First-principles data

GGA-PBE run on ordered W0.5Mo0.5N (#156), -4.5% biaxial strain in the (0001) plane finished: lattice parameter a = 2.732 Å, c = 11.82 Å, density ρ = 13.37 g/cm^3, average nearest-neighbour interatomic distance = 2.137 Å, min. N–1NN distance = 2.111 Å, longest N–X distance (X = first-shell neighbor) = 2.223 Å
PET-OMat-S (machine-learned potential) run on TiSi3Ge4 (P-43m) finished: polycrystalline longitudinal sound velocity = 5.024 km/s, isotropic aggregate VS = 2.532 km/s, θD from elastic constants = 296.6 K
PET-OMAD-S (machine-learned potential) run on Ti2Nb2CN3 (#47), +0.5% uniaxial strain along [010] finished: strain energy per atom = 0.423 meV atom⁻¹, axial stress under uniaxial loading (tensile positive) = 2.668 GPa
GGA-PBEsol run on ordered Ta0.5Nb0.5Ru (#123) finished: E_f = -0.2 eV per atom
r²SCAN run on ordered Hf0.5Ti0.5O2 (#26), -1.5% biaxial strain in the (100) plane finished: εs = 18 [expt.: unstrained Hf0.5Ti0.5O2 (phase not stated): static permittivity 34.6 (ceramic, furnace-cooled (low) form)]
LDA run on PtNiTe2 (#160), +0.5% biaxial strain in the (0001) plane finished: density of states N(E) averaged over approximately EF ± 0.2 eV = 0.506 states/eV per atom, ⟨vF⟩ = 6.960 10⁵ m/s, strain energy per atom = 0.529 meV atom⁻¹, avg. in-plane stress (+ = tension) = 0.840 GPa
GGA-PBE run on MgZnO2 (C2/c) finished: configurational energy (C2/m ordering taken as zero) = 0.008 meV atom⁻¹
AM05 run on InPbSe2 (#123) finished: density of states N(E) averaged over approximately EF ± 0.2 eV = 0.321 states/eV per atom, ⟨vF⟩ = 5.972 10⁵ m/s